r²SCAN gives CoCuPt₂ in R-3m an elastic constant (C11) of 384 GPa, an elastic constant (C12) of 146 GPa, an elastic constant (C13) of 140 GPa, an elastic constant (C33) of 361 GPa, an elastic constant (C44) of 61.6 GPa and an elastic constant (C14) of 25.2 GPa. r²SCAN predicts that AgAsF6 in P-31c has a distance to the next valence band of 0.00 eV. r2SCAN+U gives Ni3Pa2O8 in C2/m an energy above hull of 128 meV/atom, a density of 8.05 g/cm³ and a formation energy with spin-orbit coupling of -2.585 eV/atom. r2SCAN+rVV10 shifted to the HSE06 gap predicts that barium triselenide in P-42₁m has a calculated onset above band gap of 0.24 eV, an onset of direct absorption at 10 per μm of 2.93 eV, a direct absorption at 589 nm of 0.70 per μm and an efficiency of an ideal solar cell 0.5 μm thick by direct absorption of 17.6 %. r²SCAN predicts that Al₂HfPd₉ in P4/mmm has a states at the Fermi level of 0.54 per eV per atom. r²SCAN gives Co₂ZnZr in P4/mmm a magnetic moment of 0.0 μB per atom. r²SCAN gives Ce₆Mg₂₃Sb in Fm-3m a nearest neighbours (Mg–Mg) of 2.99 Å and a nearest neighbours (Ce–Sb) of 3.16 Å. r2SCAN+U predicts that LiFeO2 in Pna21 has a volume of 11 Å³ per atom.